Experiment gives Ti2O3 (R-3c) a cohesive energy of 6.641 eV per atom (heats of formation). Experiment gives Ti2O3 (trigonal, R-3c) a density of 4.6 g/cm³. We ran r²SCAN+rVV10 on titanium(III) oxide (P-4m2) and found that its density is 5.24 g/cm³, its energy above competing phases is 35 meV/atom, its cohesive energy is 6.88 eV/atom and its states at Fermi level is 0.14 per eV per atom. We ran r²SCAN+rVV10 on C4O5Zr (Pm) and found that its density is 2.49 g/cm³ and its cohesive energy is 6.49 eV/atom. We ran r²SCAN on Ta2Nb3 (Fmmm) and found that its density is 11.79 g/cm³, its energy above competing phases is -1 meV/atom, its cohesive energy is 7.04 eV/atom and its states at Fermi level is 1.34 per eV per atom. When AgNa2Pb (F-43m) is calculated with GGA-PBEsol, the density is 6.53 g/cm³ and the states at Fermi level is 0.37 per eV per atom. When cesium hexafluorotantalate (Iba2) (NM calculation) is calculated with r²SCAN, the density is 4.34 g/cm³ and the cohesive energy is 5.26 eV/atom. In experiments on SrAlSiN3 (orthorhombic, Cmc21), the density is 4.145 g/cm³ (calculated from X-ray cell). We ran r²SCAN on SrAlSiN3 (Cc) and found that its density is 4.18 g/cm³, its energy above competing phases is 5 meV/atom and its cohesive energy is 5.54 eV/atom. We ran r²SCAN on AgCa2O10Ta3 (I-4m2) and found that its density is 6.62 g/cm³, its energy above competing phases is 89 meV/atom and its cohesive energy is 6.63 eV/atom. We ran r²SCAN on Ba3S4Zn (Cmc2_1) and found that its density is 4.58 g/cm³, its energy above competing phases is 156 meV/atom and its cohesive energy is 4.35 eV/atom. We ran r²SCAN+rVV10 on H6IrLiRb2 (Fm-3m) and found that its density is 4.70 g/cm³, its energy above competing phases is 119 meV/atom and its cohesive energy is 2.89 eV/atom. In experiments on TiSe2 (P-3m1), the density is 5.26 g/cm³ (hexagonal). We ran optB86b-vdW on 1T-titanium diselenide (P-3m1) and found that its density is 5.31 g/cm³ and its states at Fermi level is 0.31 per eV per atom. When Zr2CH2 (P-3m1) is calculated with r²SCAN+rVV10, the density is 6.13 g/cm³, the energy above competing phases is -125 meV/atom, the cohesive energy is 5.79 eV/atom and the states at Fermi level is 0.13 per eV per atom. As measured, SiO2 (amorphous, fused quartz fiber) has a density of 2.2 g/cm³. As measured, SiO2 (α-quartz, P3221) has a cohesive energy of 1859 kJ/mol, or 6.4226 eV per atom (298 K, enthalpy of atomisation from thermochemical data). When silica (P2_1) is calculated with r²SCAN+rVV10, the density is 2.10 g/cm³, the energy above competing phases is 29 meV/atom and the cohesive energy is 6.53 eV/atom. Experimentally, NiTe (P63/mmc) has a density of 8.5 g/cm³ (NiAs type, X-ray density, X-ray powder diffraction) and a cohesive energy of 660 kJ/mol (heats of formation). We ran r²SCAN+rVV10 on NiAs-type NiTe (P63/mmc) and found that its density is 8.59 g/cm³, its energy above competing phases is 35 meV/atom, its cohesive energy is 3.88 eV/atom and its states at Fermi level is 0.65 per eV per atom. Experiment gives ZrSiTe (P4/nmm) a density of 6.309 g/cm³ (tetragonal, X-ray density from lattice parameters). We ran r²SCAN on zirconium silicon telluride (P4/nmm) and found that its density is 5.87 g/cm³, its energy above competing phases is -37 meV/atom, its cohesive energy is 5.11 eV/atom and its states at Fermi level is 0.23 per eV per atom. We ran r²SCAN on Au2CaZn3 (P6/mmm) and found that its density is 9.53 g/cm³, its energy above competing phases is 5 meV/atom, its cohesive energy is 2.70 eV/atom and its states at Fermi level is 0.36 per eV per atom. When BaSb2Tl2 (P-6m2) is calculated with r²SCAN+rVV10, the density is 7.06 g/cm³, the energy above competing phases is 112 meV/atom, the cohesive energy is 2.93 eV/atom and the states at Fermi level is 0.10 per eV per atom. When YGaI (P-3m1) is calculated with r²SCAN+rVV10, the density is 5.51 g/cm³, the energy above competing phases is -68 meV/atom, the cohesive energy is 4.16 eV/atom and the states at Fermi level is 0.21 per eV per atom. We ran r²SCAN+rVV10 on BaBiPd (Pnma) and found that its density is 8.89 g/cm³, its energy above competing phases is 28 meV/atom, its cohesive energy is 3.89 eV/atom and its states at Fermi level is 0.78 per eV per atom. When Ag3IS3Te (R3m) is calculated with r²SCAN+rVV10, the density is 5.37 g/cm³, the energy above competing phases is 21 meV/atom and the cohesive energy is 2.95 eV/atom. We ran vdW-DF3-opt2 on AgAuRb (P4/nmm) and found that its density is 7.25 g/cm³, its energy above competing phases is 136 meV/atom and its states at Fermi level is 0.31 per eV per atom. We ran r²SCAN+rVV10 on L12 InLa3 and found that its density is 6.90 g/cm³, its cohesive energy is 4.23 eV/atom and its states at Fermi level is 1.313 per eV per atom. When Mo3Re (Pmm2) is calculated with r²SCAN, the density is 12.64 g/cm³, the energy above competing phases is 61 meV/atom, the cohesive energy is 6.06 eV/atom and the states at Fermi level is 0.80 per eV per atom. We ran r²SCAN on GeO4Ti (I-4m2) and found that its density is 4.62 g/cm³ and its energy above competing phases is 56 meV/atom. We ran r²SCAN on ScTi4CN4 (R-3m) and found that its density is 5.09 g/cm³, its energy above competing phases is 11 meV/atom, its cohesive energy is 6.76 eV/atom and its states at Fermi level is 0.35 per eV per atom.